## Al3 As4 In1 in P-43m
HSE06 results
theoretical energy gap: 2.18 eV

## Fe6 Ta1 W1 in R-3m
r2SCAN results
average volume per atom: 13.0 Å³ per atom

## Ga3WN5 in P21
r2SCAN results
energy above the lowest-energy combination of other phases: 129 meV per atom
cohesive energy (E_coh): 4.96 eV atom⁻¹

## Fe4 Ga1 Pt3 in I4/mmm
r2SCAN results
modulus of rigidity (G): 83 GPa
Young's modulus (Y): 220 GPa

## aluminium monoxycarbide (Al2CO) in R-3m
r2SCAN results
ΔEf: -1.42 eV atom⁻¹

## Al1 O2 Pt3 in R-3m
r2SCAN results
net magnetic moment μ: 0.00 μB/atom

## Nb2Mn3Be in R-3m, (20-25) surface, no spin
PBEsol results
workfunction: 4.18 eV

## As1 Ni1 Sc1 in Pnma
r2SCAN with spin-orbit coupling results
energy gap at the r²SCAN level with spin–orbit interaction: 0.00 eV

## La1 O5 Ru1 Si1 in P21/c
r2SCAN results
remark: the magnetic order is undecided
largest local moment: 0.60 μB
saturation magnetisation μ_0M_s: 0.11 T
energy of the lowest non-ferromagnetic order relative to the ferromagnetic state: 0.0 meV per magnetic atom

## CsRa4B3N6 in Im-3m, (100) surface
r2SCAN results
ionization potential (IP): 1.46 eV

## F3 Mg3 N1 in Pm-3m
r2SCAN results
ΔEf: -2.81 eV atom⁻¹

## AcAs in P63/mmc
r2SCAN+rVV10 results
bulk modulus B: 61 GPa